crystal, symmetry, case, experiment, theory, remark, result
PdSmKO3, C2/m, -, -, PBEsol+U+D3(BJ)-ATM, -, maximum local spin moment 4.878 Bohr magnetons
CaFeGaO4, Cmcm, -, -, r2SCAN+rVV10, -, maximum local spin moment 3.830 Bohr magnetons
rhombohedral copper(I) ferrite, -, -, "ordered moment = 4.4 μB (delafosite, for Fe)", hybrid DFT (HSE06), -, maximum local spin moment 4.212 Bohr magnetons
Li8TeSe3O16, P2, "neutral vacancy on the Li sublattice (V_Li) (site 3 of 5), 28-atom supercell", -, PBEsol+SOC, "doubtful: the cell, or its vacuum, may be too small for this result", maximum local spin moment 0.411 Bohr magnetons
γ-cupric molybdate, -, -, -, DFT (PBEsol), -, maximum local spin moment 0.546 Bohr magnetons
(11-20)-oriented β-uranium disilicide surface, -, film thickness 10.0 Å, -, PBEsol+SOC, "doubtful: differences from other cells or methods may come from unequal k-meshes, smearings or other settings", maximum local spin moment 1.439 Bohr magnetons; maximum absolute site-resolved orbital moment m_orb 2.095 Bohr magnetons
SnMnNa2Se4, P-4, -, -, rMS-RPBEl, -, maximum local spin moment 4.353 Bohr magnetons
MoWV2Te8, P3m1, -, -, DFT (r2SCAN), -, maximum local spin moment 1.252 Bohr magnetons